Calculated properties

PBEsol predicts that the (100) surface of NiZnGa4 in P4/mmm (no spin) has an E$_{surf}$ of 0.9 J m⁻².